compound & theory & result \\
\hline
reaction between HF, H$_{2}$O and F(H$_{3}$SiO)$_{2}$Si–OH & CCSD(T) at the basis limit & activation energy 0.098 eV \\
departure of CF$_{3}$COF from F$_{2}$(H$_{3}$SiO)Si-OCF$_{2}$CF$_{3}$ & CCSD(T) at the basis limit & activation energy 1.530 eV \\
departure of CO$_{2}$ from F(H$_{3}$SiO)$_{2}$Si-OCOF & CCSD(T) at the basis limit & activation energy 0.993 eV; ΔE$_{r}$ -1.012 eV \\
HF + Si$_{3}$O$_{3}$ ring reaction (H-terminated ring, H$_{2}$Si site) & CCSD(T) at the basis limit & activation energy 0.807 eV; ΔE$_{r}$ -0.545 eV \\
departure of CO from F(H$_{3}$SiO)$_{2}$Si-OCF & CCSD(T) at the basis limit & activation energy 0.532 eV; ΔE$_{r}$ -2.454 eV \\
HF + Si$_{2}$O$_{2}$ ring reaction (H-terminated ring, H$_{2}$Si site) & MP2 (PySCF, basis: jun-cc-pV(Q+d)Z) & activation energy 0.363 eV \\